First-principles data

(101) surface of α-cristobalite SiO2 with 4.9 Q³ silanols/nm², band of the O-H stretch of OH bonded to Si (one mode per cell) at the reacting site before the step O-Hf(C5H5)(OH)2* + H2O → O-Hf(OH)3* + CpH (earlier: HfCp(NMe2)3 binds at O-H and loses NMe2 as HNMe2, then H2O replaces the grafted group's NMe2 with OH, releasing HNMe2 (twice)), 1.6 nm² supercell
functional: r2SCAN+rVV10
remark: not checked against measurements
per-cell infrared absorption intensity for light polarized normal to the surface: 5.0 km/mol

the reaction Ti(C6H6)2(g) → TiC(s) + 8 C(s) + 3 CH4(g)
functional: optB88-vdW//rev-vdW-DF2
remark: this method missed its lab check, putting depositions too far uphill
ΔE_rxn (electronic): -5.72 eV
Δ_rG at 200 °C, p_i = 1 bar for every gas: -6.87 eV
Δ_rG at 300 °C, p_i = 1 bar for every gas: -7.08 eV
Δ_rG at 400 °C, p_i = 1 bar for every gas: -7.28 eV

GaP, Ga-site Si adjacent to a P vacancy defect, charge -1, spin 1/2, about C1 symmetry, nucleus: P with 4 Ga at 2.35 to 2.41 Å, 2.41 Å from the atom with the most spin
functional: PBEsol on HSE06 geometries
remark: a lower, rearranged state exists
Voronoi spin population of the atom: 0.068 electrons

bixbyite In2O3 [Ia-3], In-site Rh, charge +1, spin 1/2, on the In site with 6 O at a mean 2.18 Å, about Ci symmetry, nucleus: O with 4 In at 2.13 to 2.23 Å, 4.07 Å from the atom with the most spin, mean of 2 alike
functional: HSE
¹⁷O A_iso: -1.64 MHz
uniaxial hyperfine constant b of the oxygen-17 nucleus (A∥ = a + 2b): -1.37 MHz
¹⁷O quadrupole coupling constant: -1.03 MHz
asymmetry parameter η: 0.76
Voronoi spin population of the atom: 0.007 electrons
N_p↑ − N_p↓ in the atom's PAW sphere: 0.007 electrons

Al(CH3)3 adsorbed on Al/Ni-terminated NiAl(110) precovered with 2.4 dmap per nm², 1.64 nm² cell, dmap: 1-dimethylamino-2-propoxide
functional: rev-vdW-DF2
remark: this method missed its lab check on clean surfaces; the layer has a lower arrangement that the search missed
ΔE_ads (negative for stable adsorption): -0.39 eV

diamond cubic Si [Fd-3m], C on Si's site next to C on Si's site, net spin 1 μB at charge -1 and 0 μB at charge -2
functional: r²SCAN
remark: the pair isn't bound at some charges; such values missed their lab check
Franck–Condon energy E_FC in final charge state -1, from the ground-state geometry of initial charge state -2: 0.08 eV
mean number of phonons emitted (Huang–Rhys factor) on relaxing in charge state -1 from the charge -2 geometry: 2.5
ħΩ (charge -1, -1/-2 configuration coordinate): 33 meV
Franck–Condon energy E_FC in final charge state -2, from the ground-state geometry of initial charge state -1: 0.09 eV
mean number of phonons emitted (Huang–Rhys factor) on relaxing in charge state -2 from the charge -1 geometry: 2.6
ħΩ (charge -2, -1/-2 configuration coordinate): 35 meV

reaction Mo(PhMe)2* → Mo(cyclo[C(CH2)CHCHCHCHCH])(PhMe)* + H* on Mo(110) precovered with 9.1 O per nm², 1.75 nm² surface supercell
functional: r2SCAN+rVV10//rev-vdW-DF2
remark: the same calculation in rev-vdW-DF2 missed its lab check on clean surfaces' barriers; the barrier may be too high, as the path starts above the reactants' lowest state; the layer rearranges into a higher form than its reference, and a lower one may exist; it binds differently on the clean surface; the clean surface's cell may differ in width
difference in gas-referenced transition-state energy between the covered and clean surfaces (covered − clean): 1.27 eV

hydrogen-passivated Ge(100)-2×1 surface with a single H on every dimer atom, adsorbed product of the step Ge-H* + MgCp2 → Ge-Mg(C5H5)* + CpH, coverage = 0.78/nm2
functional: r2SCAN on r2SCAN+rVV10 geometries
remark: the product may have lower forms
change in the vacuum energy level from the adsorbate-free to the adsorbate-covered surface: -0.31 eV

monoclinic HfO2 [P21/c], La on Hf's site next to Zr on Hf's site, charge +1, spin 1, about C1 symmetry, nucleus: O with 2 Hf at 2.05 to 2.11 Å, 1 O at 2.10 Å and 1 La at 2.34 Å, 3.36 Å from the atom with the most spin
functional: HSE
¹⁷O HFC principal value A_ii (lowest in magnitude): 11.9 MHz
¹⁷O A-tensor eigenvalue of intermediate magnitude: 12.7 MHz
¹⁷O principal hyperfine coupling constant (largest in magnitude): -110 MHz
core-polarization contribution to the ¹⁷O isotropic hyperfine coupling constant: 35.0 MHz

amorphous Ta2O5 with 4.7 OH per nm², surface O atom (bonded to 2 Ta, and to Zr of the adsorbate; 1.6 Å below the adsorbate-free surface's top heavy atom) beside the adsorbed product of the step O-H* + Zr(NEtMe)4 → O-Zr(NEtMe)3* + HNEtMe, coverage 0.79 per nm²
functional: PBEsol ΔSCF on r2SCAN+rVV10 geometries
remark: its lab check passed, but had no case like this; one small patch, and a learned potential made the glass; the surface is metastable, as it has a lower form; the product may have lower forms
E_B(O 1s) (adsorbate-free surface E_vac = 0, calibrated to one experimental line): 535.04 eV
O 1s BE shift from the substrate signal: -0.30 eV

Ir interstitial in a-GeS2, in the +1 charge state, mean over the most stable site of each cell
functional: r²SCAN
remark: a learned potential made the glass; the guest binds to a flaw of the glass in some cells
Q_B(Ir): 0.04 e
M_tot: 0.0 μ_B

Ta solute at the Mo(110)∥BLG coincidence-lattice interface, solute on the Mo site of highest compression, interfacial coverage 1 atom / 1.12 nm², surface cells matched 16:22, rotation 6.2°, graphene strained -0.1% and -2.6%
functional: r2SCAN+rVV10
remark: not checked against measurements; an idealized interface, with no sites tried inside the graphene
solute segregation energy, referenced to a substitutional site in bulk Mo (negative values favour segregation): 0.03 eV

amorphous 2:3:1 indium-gallium-zinc oxide, Ga atom (bonded to 5 O; 3.97 Å from the defect) at interstitial H (charge +1; as a hydroxyl; nearest metals Ga at 2.5 Å, Zn at 2.6 Å, Zn at 2.8 Å, In at 2.9 Å and In at 2.9 Å)
functional: HSE06 on r2SCAN geometries
remark: such values missed their lab check; a learned potential made the glass; the sign means little, as η is near 1
⁷¹Ga QCC (C_Q): 18.4 MHz

β-Si3N4 (0001) surface with NH2 and NH densities of 6.0 and 6.0 nm⁻², respectively, reaction N-MoF5* + N2H4 → N-MoF4(NHNH2)* + HF (co-reactant's ligand exchange; following N-H* + MoF6 → N-MoF5* + HF; the grafted Mo is bonded to one N of the surface; one surface proton has also moved), surface cell area 1.50 nm²
functional: RPBE//r2SCAN+rVV10
remark: r2SCAN+rVV10 missed its lab check on barriers; a higher saddle may lie on the way; the saddle covers only a later part of the step; the saddle covers only part of the step
reverse barrier height with respect to the products in their adsorbed state: 0.52 eV

Cu diffusion within the Σ5 symmetric tilt grain boundary with (210) boundary plane and [001] tilt axis in fcc Ir
functional: RPBE
remark: the same calculation in r2SCAN missed its lab check
ΔE_sub of Cu relative to the most stable Cu state there: 0.00 eV
energy of the Cu–vacancy pair on the Ir lattice sites above the Cu ground-state configuration there: 1.12 eV
relative energy of the Cu interstitial or interstitialcy, referenced to the most stable Cu state there: 0.55 eV

self-standing TiO2(111) film of 6 cationic layers derived from the bulk brookite structure, indexed with a = 9.2 Å, b = 5.4 Å, c = 5.1 Å, no adsorbates
functional: one-shot HSE06 on r2SCAN+rVV10 orbitals and geometries
remark: this method missed its lab check; the k-mesh can miss a band edge
IP (bulk VBM, average of both sides): 8.29 eV